Simulation summary

[r2SCAN+rVV10] monoclinic CsGeScSe₃ (P2₁/m): average partial charge on cesium by Bader partitioning = 0.80 e, average partial charge on scandium by Bader partitioning = 1.81 e, average partial charge on germanium by Bader partitioning = 0.58 e, average partial charge on selenium by Bader partitioning = -1.06 e
[r2SCAN] rhombohedral Sc₃Zr₂ (R3̄m): average partial charge on scandium by Bader partitioning = 0.69 e, average partial charge on zirconium by Bader partitioning = -1.03 e
[r2SCAN+rVV10] monoclinic C₁₀H₁₀Cl₂CuN₂ (P2₁/c): average partial charge on nitrogen by Bader partitioning = -1.31 e, average partial charge on hydrogen by Bader partitioning = 0.10 e, average partial charge on copper by Bader partitioning = 1.06 e, average partial charge on carbon by Bader partitioning = 0.19 e, average partial charge on chlorine by Bader partitioning = -0.66 e
[r2SCAN+U] Sr3InCrO6 (R-3c): average partial charge on strontium by Bader partitioning = 1.59 e, average partial charge on indium by Bader partitioning = 1.80 e, average partial charge on chromium by Bader partitioning = 1.78 e, average partial charge on oxygen by Bader partitioning = -1.39 e
[r2SCAN+rVV10] tetragonal Ba₄Bi₂O (I4mm): average partial charge on barium by Bader partitioning = 1.30 e, average partial charge on bismuth by Bader partitioning = -1.86 e, average partial charge on oxygen by Bader partitioning = -1.48 e
[r2SCAN] Cr3FeP4 (Pm): average partial charge on chromium by Bader partitioning = 0.97 e, average partial charge on iron by Bader partitioning = 0.40 e, average partial charge on phosphorus by Bader partitioning = -0.83 e
[r2SCAN] rhombohedral SSnY₂ (R3m): average partial charge on yttrium by Bader partitioning = 1.55 e, average partial charge on tin by Bader partitioning = -1.36 e, average partial charge on sulfur by Bader partitioning = -1.74 e
[r2SCAN] tetragonal Ca₂CuNi₃Si₄ (P4̄m2): average partial charge on calcium by Bader partitioning = 1.37 e, average partial charge on nickel by Bader partitioning = -0.75 e, average partial charge on copper by Bader partitioning = -0.35 e, average partial charge on silicon by Bader partitioning = -0.03 e
[r2SCAN] monoclinic AsGaMg (C2): average partial charge on magnesium by Bader partitioning = 1.61 e, average partial charge on gallium by Bader partitioning = 0.19 e, average partial charge on arsenic by Bader partitioning = -1.80 e
[r2SCAN] trigonal BaO₆TeV (P3̄1c): average partial charge on barium by Bader partitioning = 1.72 e, average partial charge on vanadium by Bader partitioning = 2.20 e, average partial charge on tellurium by Bader partitioning = 3.37 e, average partial charge on oxygen by Bader partitioning = -1.22 e
[r2SCAN] tetragonal Pd₃Pt₂ (I4/mmm): average partial charge on palladium by Bader partitioning = 0.09 e, average partial charge on platinum by Bader partitioning = -0.14 e
[r2SCAN+U] K3UF7 (I41/a): average partial charge on potassium by Bader partitioning = 0.90 e, average partial charge on uranium by Bader partitioning = 2.84 e, average partial charge on fluorine by Bader partitioning = -0.79 e